| formula | symmetry | theory | remark | calculated bandgap energy [eV] | experiment |
|---|---|---|---|---|---|
| MgPd12Pt3 | P4/mmm | DFT (r2SCAN) | - | 0.0 | - |
| monoclinic Na2NpO6Pb | No. 14 | hybrid DFT (HSE06) | - | 2.7 | - |
| MgPtTe2 | Immm | hybrid DFT (HSE06) | - | 0.0 | - |
| hexagonal BaO3Ti | No. 194 | hybrid DFT (HSE06) | - | 3.3 | BaO3Ti (P4mm): band gap 3.1 eV (undoped, approximate) |
| monoclinic BaI2·2H2O | No. 15 | hybrid DFT (HSE06) | - | 4.8 | - |
| TmNi4Cd | F-43m | DFT (r2SCAN) | 4f levels left out | 0.0 | - |
| Sr6Ir2In | Immm | DFT (r2SCAN) | - | 0.0 | - |
| monoclinic NpRb2Sc2Se6 | No. 12 | hybrid DFT (HSE06) | - | 2.3 | - |
| Ca4P2O | I4/mmm | hybrid DFT (HSE06) | - | 2.0 | - |
| monoclinic Ag2Br4K | No. 15 | hybrid DFT (HSE06) | - | 0.6 | - |
| orthorhombic AgLaS2SrTe | No. 63 | r2SCAN+rVV10 | - | 1.5 | - |
| rhombohedral CsGdO2 | No. 166 | DFT (r2SCAN) | - | 2.9 | - |